According to HSE06 hybrid DFT, a Ge DB backed by three Ge atoms near the Ge(001)/HfO2 interface (0.7 Å into the Ge from interface 2, the lower (001) face of Ge against HfO2, total charge 0, reaction: Ge• + H2 → Ge-H + H) (remark: one path at one site in one model; the released atom ends up bonded, not free; an end point may not be fully relaxed; may include a change elsewhere in the stack; more than one step, with one saddle converged; not checked against measurements) has a reverse barrier of 0.61 eV.
At the RPBE//r²SCAN+rVV10 level, the reaction SiH2Cl* → SiHCl* + H* (decomposition of an adsorbed fragment; the group's H moves to a surface Si atom that is three or more bonds from its site, and its Si atom bonds to a surface Si atom that is two bonds from its site) at the two atoms of one dimer (Si-SiH2Cl and Si-Cl) on otherwise clean Si(001)-(2×1) with one subsurface C atom directly below the reaction site (2.36 nm² slab cell) (remark: r2SCAN+rVV10 missed its lab check on barriers; other bonds change too) shows a reverse barrier of 2.09 eV.
According to HSE06 hybrid DFT, an N vacancy near the interface of Si3N4 on the polar faces of GaN (6.0 Å into the GaN from interface 2, the N face, (000-1), of GaN against Si3N4, total charge +1, reaction: the N vacancy + H2 → 2 H on its cations) (remark: one path at one site in one model; the H2 is bound to the site; not checked against measurements) has a reverse barrier of 1.86 eV.
At the r²SCAN+rVV10 level, a Si dangling bond (back-bonded to two Ge and one Si) near the HfO2/SiO2/Si0.75Ge0.25(001) interface with Si0.75Ge0.25 strained to Si (0.6 Å into the Si0.75Ge0.25 from interface 4, the lower (001) face of Si0.75Ge0.25 against SiO2, total charge 0, reaction: Si-H + NH3 → Si-NH2 + H2) (remark: one path at one site in one model; the bonds that change differ from those named; an end point may not be fully relaxed; more than one step, with one saddle converged; the path dips below its end; not checked against measurements) shows a reverse barrier of 0.91 eV.
According to RPBE, a Si dangling bond (backed by three Si) near the interface of SiO2 on Si0.75Ge0.25(001) strained to Si (0.8 Å into the Si0.75Ge0.25 from interface 2, total charge 0, reaction: Si• + NH3 → Si-NH2 + H) (remark: one path at one site in one model; the bonds that change differ from those named; the released atom ends up bonded, not free; the products have a lower arrangement; not checked against measurements) has a reverse barrier of 0.60 eV.
At the HSE06-D3(BJ)//r²SCAN+rVV10 level, the reaction Ge2H6(g) → GeH3* + GeH3* (dissociative adsorption; GeH3 goes to the Si atom and GeH3 to the As atom) at the two atoms of one dimer (bare Si and bare As) on 2×1-reconstructed Si(001), otherwise H-terminated (2.36 nm² slab cell) (remark: r2SCAN+rVV10 missed its lab check on barriers; its electronic state is in doubt) shows a reverse barrier of 0.84 eV.
At the RPBE//r²SCAN+rVV10 level, the etch step (*Si)SiF3 + *Si-F → *Si-*Si + SiF4(g) (SiF4 leaving, with a neighbour's F; once the site has reacted with 2 F2) on (110) surface of silicon with every outermost atom terminated by a single fluorine atom (periodic slab with a lateral area of 1.25 nm²) (remark: r2SCAN+rVV10 missed its lab check on barriers; a higher saddle may lie on the way; may include the relief of strain in an etched pit; the saddle covers only a later part of the step; the saddle covers only part of the step) shows a backward barrier from the surface-bound products of 2.99 eV.
According to HISS, O vacancy in the vicinity of the a-InGaZnO4/a-Al2O3 interface (2.5 Å into the amorphous InGaZnO4 from interface 2, total charge +1, reaction: H in the O vacancy → the vacancy + H on a nearby anion) (remark: one path at one site in one model; a doubtful saddle; an end point may not be fully relaxed; may include a change elsewhere in the stack; no saddle lies above both ends; more than one step, with one saddle converged; the products have a lower arrangement; not checked against measurements) has a reverse barrier of 0.00 eV.
At the HSE06-D3(BJ)//r²SCAN+rVV10 level, the etch step *AlF2 + HCl(g) → *AlF2-Cl + H (on 1 N) (HCl splitting its H-Cl bond) on AlN(0001), with three F for every four top Al atoms (1.00 nm² cell) (remark: not checked against measurements; a higher saddle may lie on the way; a lower path may exist; other bonds change too; the polar slab has an unscreened field; the product isn't quite the equation's; the saddle covers only a later part of the step; the saddle covers only part of the step) shows a reverse barrier of 0.88 eV.
According to r2SCAN meta-GGA, a pristine In–O bond near the a-SiO2/a-InGaZnO4 interface (structural model 2) (0.4 Å into the amorphous SiO2 from interface 1, total charge 0, reaction: In-O + HF → In-F + H-O) (remark: one path at one site in one model; the bonds that change differ from those named; the end is hardly a minimum; not checked against measurements) has a reverse barrier of 0.00 eV and a reaction energy, ΔE of 1.23 eV.
At the RPBE level, normal Zn-O bond near the interface of a-Al2O3 on a-InGaZn4O7 (0.1 Å into the amorphous InGaZn4O7 from interface 2, total charge 0, reaction: Zn-O + H2O → Zn-OH + H-O) (remark: one path at one site in one model; the bonds that change differ from those named; an end point may not be fully relaxed; more than one step, with one saddle converged; the path dips below its end; not checked against measurements) shows a reverse barrier of 0.97 eV.
At the RPBE//r²SCAN+rVV10 level, the etch step (*O)SiF3 + HF(g) + H2O(g) → *OH + H2O(g) + SiF4(g) (HF breaking the last Si-O back bond, with H2O as the proton's relay; once the site has reacted with 2 HF) on amorphous SiO2 surface with 1.4 free OH/nm² (Si center with bond distances of 1.56, 1.57 and 1.58 Å to F and 1.59 Å to O before reaction, 1.59 Å bond cleaved, 1.45 nm² simulation cell) (remark: r2SCAN+rVV10 missed its lab check on barriers; a higher saddle may lie on the way; one patch of a glass that a learned potential made; one site of one small amorphous model; the saddle covers only a later part of the step; the saddle covers only part of the step; the surface is metastable, as it has a lower form) shows a backward barrier from the surface-bound products of 0.80 eV.